Q: What does LAK on r²SCAN geometries give for an O atom (bonded to 4 In; 2.97 Å from the defect) at interstitial H (charge +1; as a hydroxyl; nearest metals Zn at 2.6 Å, In at 2.6 Å, In at 2.7 Å, In at 2.7 Å and In at 2.8 Å) in a-InGaZnO (In:Ga:Zn = 5:1:3) (remark: such values missed their lab check; a learned potential made the glass)?
A: The nuclear quadrupole coupling constant C_Q of ¹⁷O is 1.64 MHz.

Task: estimate the r²SCAN with semicore states result for an O atom (bonded to 4 In at 2.09 to 2.35 Å) in a-InGaZnO (In:Ga:Zn = 10:1:1) (defect-free, quenched sample 6) (remark: such values missed their lab check; a learned potential made the glass).
Answer: nuclear quadrupole coupling constant C_Q of ¹⁷O -2.87 MHz

Q: What does HSE06 on r²SCAN geometries give for an O atom (bonded to 2 Ga and 1 Zn; 2.66 Å from the defect) at interstitial H (charge -1; as H on metal; nearest metals Zn at 1.6 Å, Ga at 1.7 Å, Ga at 3.1 Å, Zn at 3.2 Å and Zn at 3.4 Å) in amorphous GaZnO_x (Ga/Zn = 1/5) (remark: such values missed their lab check; a learned potential made the glass; usually not the lowest form at this charge; the sign means little, as η is near 1)?
A: The nuclear quadrupole coupling constant C_Q of ¹⁷O is 4.96 MHz.

Q: What does HSE06 on r²SCAN geometries give for an O atom (bonded to 3 Ga; 2.56 Å from the defect) at an O vacancy holding one H (charge -1; as H on metal; the missing O was bonded to 3 Ga; nearest metals Ga at 1.9 Å, Ga at 1.9 Å, Ga at 2.0 Å, Ga at 2.6 Å and Ga at 3.2 Å) in amorphous Ga2O3 (remark: such values missed their lab check; a learned potential made the glass; metals trap two of the electrons)?
A: The nuclear quadrupole coupling constant C_Q of ¹⁷O is 6.66 MHz.

Q: What does HSE06 on r²SCAN geometries give for an O atom (bonded to 1 In and 2 Ga; 3.09 Å from the defect) at an O vacancy holding one H (charge -1; as H on metal; the missing O was bonded to 2 In and 1 Ga; nearest metals In at 1.6 Å, Ga at 1.8 Å, In at 2.5 Å, Ga at 3.1 Å and Ga at 3.3 Å) in amorphous In-Ga oxide (In:Ga = 1:2) (remark: such values missed their lab check; a learned potential made the glass; metals trap two of the electrons, and in HSE06 such forms are almost never as stable as charge +1)?
A: The nuclear quadrupole coupling constant C_Q of ¹⁷O is 4.65 MHz.

Q: What does LAK on r²SCAN geometries give for an O atom (bonded to 4 In at 2.10 to 2.19 Å) in amorphous In2O3 (defect-free, quenched sample 7) (remark: such values missed their lab check; a learned potential made the glass)?
A: The nuclear quadrupole coupling constant C_Q of ¹⁷O is -1.51 MHz.

Task: estimate the r²SCAN with semicore states result for an O atom (bonded to 1 Ga and 2 Zn at 1.79 to 1.97 Å) in a-InGaZnO (In:Ga:Zn = 5:1:6) (defect-free, quenched sample 6) (remark: such values missed their lab check; a learned potential made the glass).
Answer: nuclear quadrupole coupling constant C_Q of ¹⁷O 4.33 MHz

Q: What does HSE06 on r²SCAN geometries give for an O atom (bonded to 2 Ga and 2 Zn; 2.69 Å from the defect) at an O vacancy holding one H (charge -1; as H on metal; the missing O was bonded to 1 In, 1 Ga and 2 Zn; nearest metals Zn at 1.5 Å, Ga at 1.7 Å, Zn at 2.0 Å, In at 2.6 Å and Ga at 3.5 Å) in amorphous In-Ga-Zn oxide (In:Ga:Zn = 1:3:6) (remark: such values missed their lab check; a learned potential made the glass; metals trap two of the electrons, and in HSE06 such forms are almost never as stable as charge +1; the sign means little, as η is near 1)?
A: The nuclear quadrupole coupling constant C_Q of ¹⁷O is 2.65 MHz.

Q: What does LAK on r²SCAN geometries give for an O atom (bonded to 1 In, 1 Ga and 1 Zn; to 2 In and 1 Ga without the defect; 3.62 Å from the defect) at interstitial H (charge -1; as a hydroxyl; nearest metals Ga at 2.4 Å, Ga at 2.5 Å, Ga at 2.6 Å, Ga at 3.0 Å and In at 3.1 Å) in a-InGaZnO (In:Ga:Zn = 1:4:1) (remark: such values missed their lab check; a learned potential made the glass; metals trap two of the electrons, and in HSE06 such forms are almost never as stable as charge +1)?
A: The nuclear quadrupole coupling constant C_Q of ¹⁷O is 4.64 MHz.

Q: What does LAK on r²SCAN geometries give for an O atom (bonded to 2 In, 1 Ga and 1 Zn; 3.52 Å from the defect) at interstitial H (charge +1; as a hydroxyl; nearest metals In at 2.5 Å, Zn at 2.5 Å, Zn at 2.8 Å, In at 2.9 Å and In at 3.0 Å) in amorphous In-Ga-Zn oxide (In:Ga:Zn = 3:2:1) (remark: such values missed their lab check; a learned potential made the glass)?
A: The nuclear quadrupole coupling constant C_Q of ¹⁷O is 1.53 MHz.

Task: estimate the HSE06 on r²SCAN geometries result for an O atom (bonded to 3 Ga; 3.53 Å from the defect) at interstitial H (charge +1; as a hydroxyl; nearest metals Zn at 2.3 Å, Ga at 2.4 Å, Ga at 2.9 Å, Zn at 3.0 Å and Ga at 3.1 Å) in amorphous GaZnO_x (Ga/Zn = 2/1) (remark: such values missed their lab check; a learned potential made the glass; includes a lasting rearrangement of the glass).
Answer: nuclear quadrupole coupling constant C_Q of ¹⁷O 7.02 MHz

Q: What does LAK on r²SCAN geometries give for an O atom (bonded to 1 In, 1 Ga and 2 Zn at 1.87 to 2.14 Å) (the higher in coupling of 2 such) in amorphous In-Ga-Zn oxide (In:Ga:Zn = 1:1:4) (defect-free, quenched sample 5) (remark: such values missed their lab check; a learned potential made the glass)?
A: The nuclear quadrupole coupling constant C_Q of ¹⁷O is 2.88 MHz.